DFT results

r2SCAN+U gives Na₅Li₄Ti₅O₁₄ (space group P1, No. 1) a formation energy of -2.75 eV/atom. r2SCAN+rVV10 gives KUSe₃S (space group P2₁/m, No. 11) a formation energy of -1.19 eV/atom. r²SCAN predicts that Sc₂ZnGa (space group Fm3̄m, No. 225) has a formation energy of -0.56 eV/atom. r²SCAN predicts that Eu₂AgGa₇ (space group P4̄m2, No. 115) has a formation energy of -0.49 eV/atom. r²SCAN gives BaNiPdAs₂ (space group I4̄m2, No. 119) a formation energy of -0.74 eV/atom. r²SCAN gives NbMnRuAl (space group F4̄3m, No. 216) a formation energy of -0.43 eV/atom. r²SCAN predicts that Pd3InSn2 (space group Cmcm) has a formation energy of -0.49 eV/atom. r2SCAN+rVV10 gives ErW(CN)₈·4H₂O (space group P4/nmm, No. 129) a formation energy of -0.39 eV/atom. r2SCAN+rVV10 gives LaBiSb (space group Cmce, No. 64) a formation energy of -0.99 eV/atom. r2SCAN+U gives Li₂NiTiO₄ (space group P2/m, No. 10) a formation energy of -2.43 eV/atom. r2SCAN+rVV10 gives K2CaCl6 (space group C2/m) a formation energy of -1.97 eV/atom. r²SCAN gives Cu3CrTe3S (space group R3m) a formation energy of -0.24 eV/atom.